{"compound": "rhombohedral bismuth selenide", "system": "atomically thin sheet, layer count 3", "method": "r2SCAN+rVV10", "electron affinity (EA) [eV]": 5.11}
{"compound": "thorium bismuth selenide (ThBiSe)", "space_group": "P4/nmm, No. 129", "system": "lutetium at the thorium position, 1 out of 8", "method": "PET-MAD-S 1.6 (machine-learned potential)", "ΔE_sub [eV]": 0.18}
{"compound": "α-gallium oxide", "space_group": "R3̄c, No. 167", "method": "PBEsol", "ρ_calc [g cm⁻³]": 6.417, "avg. NN distance rNN [Å]": 1.930, "unit cell dimension a [Å]": 5.000, "cell length c [Å]": 13.45, "average nearest-neighbor distance around Ga (CN = 6) [Å]": 2.004, "experiment": "density = 6.44 g/cm³ (alpha), a = 4.979, c = 13.429 Å (α (corundum type), 297 K, X-ray diffraction)"}
{"compound": "NbP2", "space_group": "C2/m", "system": "(100) surface, 11.6 Å film", "method": "LDA", "work function [eV]": 4.01}
{"compound": "ZrCuSiAs", "space_group": "P4/nmm, No. 129", "system": "(100) facet, 7.3 Å thin film", "method": "PBE", "remark": "doubtful: it includes the strain energy of another functional's geometry", "E_surf [J/m2]": 1.56}
{"compound": "magnesium orthostannate", "space_group": "Pbam, No. 55", "system": "(100) facet, 7.8 Å thin film", "method": "PBEsol+D3", "electron affinity (EA) [eV]": 4.79}
{"compound": "wurtzite copper(I) chloride", "system": "(101̄0) facet, 13.2 Å thin film", "method": "BLYP", "remark": "doubtful: it includes the strain energy of another functional's geometry", "E_surf [J/m2]": -0.03}
{"compound": "intermetallic LiBaBi", "space_group": "P6̄2m, No. 189", "system": "(101̄0) facet, 14.5 Å thin film", "method": "PBEsol", "ionization energy [eV]": 2.67}
{"compound": "alpha-tungsten monoboride", "system": "(110) facet, 5.6 Å thin film", "method": "PBE", "work function [eV]": 4.74}
{"compound": "Zn₃Cd₂S₃Se₂", "space_group": "Cm, No. 8", "method": "PBE", "hole effective mass mh* harmonically averaged over directions [m₀]": 0.271, "energy relative to the composition-weighted average of Cd₅S₃Se₂ and Zn₅S₃Se₂ in their Cm forms [meV atom⁻¹]": 8.286}
{"compound": "zirconium tantalum niobium nitride (ZrTaNbN₃)", "space_group": "Cm, No. 8", "method": "PBE", "near-Fermi-level density of states (DOS, window half-width ≈ 0.4 eV) [states/eV per atom]": 0.328}
{"compound": "indium vanadium oxide (InVO₃)", "space_group": "Pnma, No. 62", "method": "SevenNet-0 (machine-learned potential)", "volume per atom [Å³ per atom]": 11.5}
{"compound": "zinc silicon nitride", "space_group": "R3m, No. 160", "system": "(112̄0) facet, 9.2 Å thin film", "method": "PBE", "electron affinity (EA) [eV]": 4.28}
{"compound": "tantalum tungsten sulfide (TaWS₄)", "space_group": "Cm, No. 8", "system": "atomically thin sheet, layer count 2", "method": "r2SCAN+rVV10", "theoretical E_gap [eV]": 0.00}
{"compound": "thorium gallium silicide (ThGaSi)", "space_group": "I4̄m2, No. 119", "method": "PBEsol", "near-Fermi-level density of states (DOS, window half-width ≈ 0.4 eV) [states/eV per atom]": 0.666}
{"compound": "hafnium titanium oxide (Hf₃TiO₈)", "space_group": "Immm, No. 71", "method": "PBE", "remark": "doubtful: the cell and its end members may not have kept one structure", "energy relative to the composition-weighted average of TiO₂ and HfO₂ in their P42/mnm forms [meV atom⁻¹]": 17.33}
{"compound": "CuBiOTe", "space_group": "P4/nmm, No. 129", "system": "(100) facet, 4.0 Å thin film", "method": "PBEsol", "avg. NN distance rNN [Å]": 2.259, "distance between the top and bottom atomic planes of the slab [Å]": 2.424, "minimum interatomic distance [Å]": 2.102}
{"compound": "PtNiSi2", "space_group": "Pmn21", "method": "RPBE", "near-Fermi-level density of states (DOS, window half-width ≈ 0.2 eV) [states/eV per atom]": 0.291}
{"compound": "Ga₈As₇S", "space_group": "P4̄m2, No. 115", "system": "distant dopant pair", "method": "PBEsol", "remark": "doubtful", "E_int of the pair (< 0 for attraction) [eV]": 0.071}
{"compound": "scandium indium nitride (ScInN₂)", "space_group": "P3m1, No. 156", "method": "PBE", "E_form [eV atom⁻¹]": -0.79}
{"compound": "tantalum niobium oxide (TaNbO₅)", "space_group": "Cm, No. 8", "system": "(010) facet, 7.7 Å thin film", "method": "PET-OMat-S (machine-learned potential)", "E_surf [J/m2]": 0.60}
{"compound": "cupric oxide", "space_group": "P4₂/mmc, No. 131", "system": "neutral native oxygen interstitial, O-rich limit, 32-atom supercell", "method": "SevenNet-0 (machine-learned potential)", "formation energy E_f [eV]": 1.56}
{"compound": "MoSeTe", "space_group": "Pmn21", "system": "sheet, 1 layer", "method": "LDA", "remark": "doubtful: it includes the strain energy of another functional's geometry", "E_form [eV atom⁻¹]": -0.36}
{"compound": "Ga₂AlP₂Sb", "space_group": "P3m1, No. 156", "system": "(112̄0) facet, 6.1 Å thin film", "method": "PBE", "electron affinity (EA) [eV]": 4.85}